Calculated properties

| crystal | space group | system | method | remark | result |
|---|---|---|---|---|---|
| thermal ALD of TiSi on Si-terminated TiSi(210) (axes b < c < a) from Ti(N(CH3)2)3Cp, then Si2H6 | - | doses: 10 Pa for 2 s then 100 Pa for 10 s, with 5 s purges | a mean-field microkinetic model on optB88-vdW//rev-vdW-DF2 (worse than guessing on published processes) | this model missed its lab check; the model has no sink for the precursor's carbon, so any that stays limits growth; no growth of TiSi, with solid SiC favoured; that may be false, as this functional puts deposition too far uphill | net Si atom uptake per ALD cycle at 400 °C 0.00 atoms/nm²; net Ti atom uptake per ALD cycle at 400 °C 0.00 atoms/nm² |
| cubic carbon | No. 227 | substitutional zinc impurity, neutral, 2 unpaired electrons, 1e20 defects/cm³, 300 K, relaxation-time approximation | HSE06 (partly with r2SCAN force constants) + T-matrix and Boltzmann transport | the same calculation in r2SCAN missed its lab check; leaves out scattering by the defect's spin or reorientation; rough, as its spin state depends on the k-points | vibrational frequency below which modes carry 50% of the phonon heat flux 15 THz; MFP below which phonons contribute 50% of the lattice thermal conductivity 79 nm |
| monoclinic (P21/c) Hf0.5Zr0.5O2 with Y on 12.5% of the cation sites and W on 6.25% of the cation sites | - | stress-free, one quasi-random Hf13Zr13Y4W2O64 cell | DFT (LDA) | not checked against measurements | energy relative to the polar o-phase (Pca2_1) -38.3 meV per formula unit |
| gas-phase ligand exchange Ti(CH3)2Cp2 + AlH3 → TiH(CH3)2Cp + AlH2Cp | - | - | ωB97M-V//ωB97X-D3(BJ) | not checked against measurements | H(TS) − ΣH(isolated starting reactants) at 298 K for step 1 of 2 on the singlet path 38.0 kJ mol⁻¹ |
| zircon-type ZrSiO4 | - | phosphorus–phosphorus complex (P_Si–P_Si), charge +1, spin 1/2, about Cs symmetry, nucleus: P with 4 O at 1.53 to 1.55 Å, part of the defect, 3.02 Å from the atom with the most spin | DD-PBE0 on HSE06 geometries | this charge is never the stable one | spin density integrated over the atom's Voronoi cell 0.000 electrons |
| a-InGaZnO4 (cooling rate 270 K/ps) | - | In atom (with a share of the trapped electrons; neighbours O at 2.14, 2.24, 2.25 and 2.29 Å; nearest metal Ga at 2.77 Å; 2.11 Å from the defect) at an O vacancy holding one H (charge -1; as H on metal; the missing O was bonded to 1 In, 1 Ga and 2 Zn; nearest metals Ga at 1.7 Å, Zn at 1.9 Å, In at 2.1 Å, Zn at 2.2 Å and Zn at 3.4 Å) | DFT (r2SCAN) | such values missed their lab check, which had only other elements; a learned potential made the glass; metals trap two of the electrons, and in HSE06 such forms are almost never as stable as charge +1 | ¹¹⁵In NMR quadrupolar coupling parameter C_Q 224 MHz; quadrupolar asymmetry parameter η_Q 0.62 |
| Si2CN4 | Aea2 | Pb on C's site | r2SCAN with HSE06 band edges | - | zero-phonon line for electron capture in charge state 0 3.13 eV; reorganization energy for electron capture by the q = 0 defect 1.68 eV; emission FWHM at room temperature for electron capture in charge state 0 0.81 eV |
| P-doped amorphous SiO2 (PSG) with eight Si atoms for every P atom (simulation cell Si32P4O74) | - | reaction Si-O + CH3OH → Si-OCH3 + H-O of one molecule with one Si-O bond, at one 1.63 Å bond picked for a low transition state and for a low product, with the attacked Si bonded to 4 O, and the leaving O to 2 Si at an angle of 126° to the bond | r2SCAN+rVV10 | not checked against measurements; the glass is a bond-switching model | pre-reaction complex (PRC) formation energy from the free gas molecule and the empty glass host -0.50 eV |
| wurtzite ZnO | P63mc | F on O's site next to interstitial H, net spin 1 μB at charge +1 and 0 μB at charge 0 | DFT (r2SCAN) | one charge is never the lowest (negative U); the pair isn't bound at some charges; such values missed their lab check | reorganisation energy λ for q = 0, starting at the q = +1 equilibrium geometry 0.77 eV |
| Hf0.5Zr0.5O2:(Ba,W) in the polar Pca2₁ phase, on 6.25% and 6.25% of cation sites respectively | - | stress-free, one quasi-random Hf14Zr14Ba2W2O64 cell, single domain, axis 1 the long one and 3 along the polarization as counted from fluorite | hybrid DFT (HSE06) | not checked against measurements; uncertain, as one strain is very soft | piezoelectric charge constant d33 -3.5 pm/V; piezoelectric charge constant d31 -20.6 pm/V; piezoelectric charge constant d32 -1.0 pm/V; piezoelectric charge constant d15 -13.6 pm/V; piezoelectric charge constant d24 7.1 pm/V |
| wurtzite CdSe (P63mc) with Br on 6.25% of the Se sites (1.1×10²¹ cm⁻³) | - | periodic array of neutral dopants, at the undoped r2SCAN+rVV10 lattice, no spin-orbit coupling | DFT (r2SCAN) | the same calculation in HSE06 missed its lab check | calculated shift in bandgap energy from the undoped to the doped crystal (host-like band edges) -0.064 eV |
| cubic boron nitride | - | carbon–vacancy complex (C_B–V_B), charge 0, Cs symmetry, atom: the defect's C, with 4 N as neighbours | PBEsol at r2SCAN's lattice | - | Einstein wavenumber ν̃_E in the stiffest direction with the remaining atoms held fixed 977 cm⁻¹ |
| cubic rhodium aluminide | No. 221 | cobalt diffusing by the vacancy mechanism, on Al's site, paired with a vacancy of Al | DFT (r2SCAN) | not checked against measurements | vacancy–solute binding energy, positive for attraction -0.09 eV |
| the gas-phase ligand exchange Nb(N(CH3)2)5 + Al(CH3)3 → Nb(N(CH3)2)4(CH3) + Al(N(CH3)2)(CH3)2 | - | - | PBE0-D3(BJ)//ωB97X-D3(BJ) | not checked against measurements | ΔH_rxn at 298 K -10.1 kJ mol⁻¹ |
| subsurface O interstitial in Pd(111) | - | the most weakly bound atom of an adsorbed layer of 5.0 O atoms/nm² (3 per cell), with the others left on the surface, most stable site 2.15 to 4.3 Å deep | rev-vdW-DF2 | - | frequency ν of the softest of the three localized O modes with the host held fixed 495 cm⁻¹; middle of the three vibrational frequencies of O (host atoms fixed) 499 cm⁻¹; wavenumber ν̃ of the highest of three localised oxygen vibrations in a static lattice 516 cm⁻¹ |
| non-crystalline In-Zn oxide of metal composition In:Zn = 1:2 | - | O atom (bonded to 3 In and 1 Zn; 3.52 Å from the defect) at interstitial H (charge -1; as a hydroxyl; nearest metals In at 2.4 Å, Zn at 2.5 Å, Zn at 2.5 Å, In at 2.6 Å and Zn at 3.4 Å) | DFT (r2SCAN) | such values missed their lab check; a learned potential made the glass; it may ionize in a larger cell; metals trap two of the electrons, and in HSE06 such forms are almost never as stable as charge +1 | ¹⁷O QCC (C_Q) -2.63 MHz; quadrupolar asymmetry parameter η_Q 0.88 |
| amorphous SiO2 with an areal OH density of 4.1 groups/nm² | - | reaction O-H* + O-NbCl4* → (O)2NbCl3* + HCl (later ligand exchange; following O-H* + NbCl5 → O-NbCl4* + HCl; the grafted Nb is bonded to one O and one OH of the surface), 1.45 nm² cell | r2SCAN+rVV10 | one patch of a glass that a learned potential made | Bader charge of the reacting Nb atom at the transition state 2.68 e; Bader charge of the reacting Cl atom at the transition state -0.60 e |
| aluminium nitride | - | boron–yttrium complex (B_Al–Y_Al), charge -1, spin 1/2, about Cs symmetry, nucleus: N with 1 B at 1.52 Å, 2 Al at 1.86 Å and 1 Y at 2.17 Å, 1.52 Å from the atom with the most spin | r2SCAN on HSE06 geometries | the sign means little, as η is near 1 | ¹⁴N NQCC 1.51 MHz |
| cubic iridium | No. 225 | cleavage along a (111) plane doped with Si at Ir sites, 3.91 Si per nm² or 1 per 4 primitive cells of the plane, neutral cell, cut between atomic planes 2.22 Å apart, with Si on the relaxed surface after cleaving | DFT (r2SCAN) | - | QTAIM atomic charge q(Si) 1.02 e; minimum Si-Ir distance 2.501 angstrom; height h_Si above the highest host surface atom 0.00 angstrom |
| aminated monoclinic HfO2(001), with 3.8 bridging NH2 and 3.8 bridging OH per nm² | - | C atom (bonded to 3 H and C) of intact adsorbed EtOH, coverage 0.95 per nm² | r2SCAN+rVV10 | the surface is metastable, as it has a lower form | C–H bond length 1.09 angstrom; bonded C–C distance 1.51 angstrom; z − z(top heavy atom of the adsorbate-free surface) 3.0 angstrom |
| conversion of [MoO(OH)3(H2O)] to [MoO(H3SiO4)(OH)2(H2O)2] by uptake of one H4SiO4 molecule in water | - | ligand, in any protonation state: silicate | LC-ωPBE-D3(BJ)/SMD//B3LYP-D4 with no outer waters | not checked against measurements, and ωB97M-V/SMD's mean absolute error on binding constants is 9.3 log units | decadic logarithm of K_eq at 25 °C 0.0 |
| hydroxylated α-Al2O3(0001), with 15.3 bridging OH per nm² | - | reaction O-H* + O-Ga(OH)2* → (O)2Ga(OH)* + H2O (condensation; following O-H* + GaMe3 → O-GaMe2* + CH4 and then O-GaMe2* + H2O → O-GaMe(OH)* + CH4 and then O-GaMe(OH)* + H2O → O-Ga(OH)2* + CH4; the grafted Ga is bonded to one O and one OH of the surface), 1.37 nm² cell | RPBE//r2SCAN+rVV10 | not checked against measurements; the path ends above the lowest product, and the step's own rise may be far lower | overall kinetic barrier (largest E_later − E_earlier over all pairs of states, counting desorption) 0.87 eV |
| organosilicate glass (SiCOH) with CH2 as a quarter of its bridges (modelled as Si32C16O48H32) | - | reaction Si-O + CH3OH → Si-OCH3 + H-O of one molecule with one Si-O bond, at one 1.63 Å bond picked for a low transition state, with the attacked Si bonded to 4 O, and the leaving O to 2 Si at an angle of 134° to the bond, in the product | r2SCAN+rVV10 | the glass is a bond-switching model | Si–O distance (attacked atom to leaving atom) 3.66 angstrom; Si(attacked)–O(molecule) distance 1.63 angstrom; d(O_molecule–H_transferred) 1.57 angstrom; interatomic distance between the departing O and the migrating H 0.99 angstrom |
| the aqueous cleavage of the Zr-N bond of ZrF3-NH2 (a cluster model of the oxidised surface of a nitride of Zr) by OH⁻ | - | 3 further explicit waters, etchant at 1 mol/L, hydrolysis | ωB97M-V/SMD//B3LYP-D4 | this method missed its lab check; the metal has fewer neighbors than in many solids, so may react far more easily than its film; the metal may hold too few waters; ωB97M-V's barriers on metals are below measured ones | maximum Gibbs energy rise from the reactants or any minimum to a later transition state at 25 °C 47.7 kJ mol⁻¹; common logarithm of the transition-state theory (TST) rate per bond per second in 1 molar etchant at 25 °C 4.4 |